Computed values

Tb4Y12As15Te (Im-3m, No. 229), (100) surface plane by r2SCAN+rVV10 => surface energy per unit area 0.89 J m-2
NaCu4Zn5Sn2 (P4/mbm, No. 127), (101) surface plane by DFT (r2SCAN) => surface energy per unit area 0.77 J m-2
Pt3AgSn6 (P-3m1, No. 164), (0001) surface plane by DFT (r2SCAN) => surface energy per unit area 0.30 J m-2
CaYNiGa3 (Cm, No. 8), (101) surface plane, nonmagnetic calculation by DFT (r2SCAN) => surface energy per unit area 0.95 J m-2